formula, symmetry, case, method, remark, calculated band gap [eV], observed
copper cadmium tin selenide, "C2, No. 5", -, HSE06+D3(BJ), -, 0.00, "Cu2CdSnSe4 (tetragonal, I-42m): band gap 0.96 eV"
HfTaGe, "I4/mmm, No. 139", -, MS2, -, 0.00, -
holmium polonide, "I4/mmm, No. 139", -, MS-PBEl, -, 0.00, -
Sr3Ag2Zn2Sb4, "P-3m1, No. 164", shear strain of +4.5% between the [1-100] and [0001] directions, HSE06 hybrid DFT, -, 0.00, -
MgAu2CoC, "P4/mmm, No. 123", fixed MgRh2CoC cell, HSE06 hybrid DFT, -, 0.00, -
LuVO3 perovskite, -, at 5 GPa, HSE06 hybrid DFT, -, 2.38, -
CoPdGeSi3, R3m, on the lattice of CoNiGeSi3, rVV10, -, 0.00, -
C10H10O4Te2, "P-1, No. 2", at 1 GPa, evGW0@r2SCAN, -, 4.70, -
Ga4Al3N2As5, Imm2, -, DFT-LDA, -, 0.00, -
SrPbV2O8, "P-3, No. 147", -, HSEsol, -, 3.81, -
Sc4Co2NiZn, "R-3m, No. 166", +1.5% uniaxial deformation along [1-100], HSE06 hybrid DFT, -, 0.00, -
CdHg2ZnS4, "C2, No. 5", -, optB88-vdW, -, 0.49, -
V2Co4PtGeSi4, "I4mm, No. 107", at 2.5 GPa, PBEsol+DMFT, -, 0.00, -
Zn4SbP3I4, Cm, -, r2SCAN+rVV10, doubtful: the gap is so narrow that the bands may be crossed or inverted, 0.05, -
InAs, P63/mmc, -, GGA-PBEsol, -, 0.00, "InAs (zincblende, F-43m): band gap 0.35 eV (300 K)"
La3Zr3Pd8, "R3, No. 146", -, HSE06 hybrid DFT, -, 0.00, -